According to PBEsol, CdPbSeTe (space group R3m) has a heat of formation of -0.39 eV/atom.
According to PBEsol, In4PAs2Sb (space group R3m) has a heat of formation of -0.14 eV/atom.
At the PBE+U level, CoHf2O5 (space group Cmcm) shows a heat of formation of -3.32 eV/atom.
At the LDA level, Ga2In2AsSb3 (space group Pm) shows a heat of formation of -0.14 eV/atom.
According to PBE, NbHf3N4 (space group R-3m) has a heat of formation of -1.58 eV/atom.
At the PBE level, AgCuCo2 (space group P3m1) shows a heat of formation of 0.21 eV/atom.
At the PBEsol level, PbCa3Se4 (space group Pmmm) shows a heat of formation of -1.65 eV/atom.
According to PBEsol, SnTiNi4O8 (space group F-43m) (remark: not the ground state) has a heat of formation of -1.35 eV/atom.
At the LDA level, Mn2P2S3Se3 (space group R3) (remark: doubtful: it includes the strain energy of another functional's geometry) shows a heat of formation of -0.21 eV/atom.
According to PBE, Pb2CoNa2 (space group I41/amd) has a heat of formation of 0.14 eV/atom.
According to PBE, In4Cu5Ni3 (space group P63/mmc) has a heat of formation of -0.02 eV/atom.
At the PBEsol+D3(BJ) level, ordered CdSe0.75Te0.25 (space group Pmm2) (remark: doubtful: it includes the strain energy of another functional's geometry) shows a heat of formation of -0.41 eV/atom.
At the PBE level, ScYCe2O6 (space group P3m1) (remark: doubtful: it includes the strain energy of another functional's geometry) shows a heat of formation of -3.29 eV/atom.
At the PET-OMat-S (machine-learned potential) level, TaRuN2 (space group P-6m2) shows a heat of formation of -0.15 eV/atom.
At the LDA level, PbGeSe3 (space group Cm) shows a heat of formation of -0.17 eV/atom.
At the rSCAN level, TiZrSr2O6 (space group Pmm2) (remark: doubtful: it includes the strain energy of another functional's geometry) shows a heat of formation of -3.54 eV/atom.